At the HSE06 on r2SCAN+rVV10 geometries level, polar orthorhombic (Pca21) HfO₂ with Ti on 12.5% of the cation sites ((111) film at 0% biaxial strain, one quasi-random Hf28Ti4O64 cell, uniform polarization reversal with oxygen crossing the cation planes, through Pbcm) (remark: not checked against measurements) shows a ferroelectric switching energy barrier of 160.4 meV per formula unit.
At the HSE06 level, titanium-site cobalt (CoTi) in rutile titanium dioxide (charge +1, spin 1, about C1 symmetry, nucleus: Ti with 6 O at 1.82 to 2.17 Å, 2.17 Å from the atom with the most spin) (remark: not checked against measurements; this charge is never the stable one; the sign means little, as η is near 1) shows a ⁴⁷Ti quadrupolar coupling constant of 26.4 MHz and a η_EFG of 0.96.